Computed values

crystal, system, theory, closest bonding distance of adsorbate Cl to surface Cu [Å], closest bonding distance of adsorbate O to surface Cu [Å]
adsorbed SO2Cl2 on bare Cu(111), "coverage 1.14 per nm², reacted: split into SO2 (on Cu) and 2 × Cl (on Cu), 2 S-Cl bonds opened", r2SCAN+rVV10, 2.34, 2.02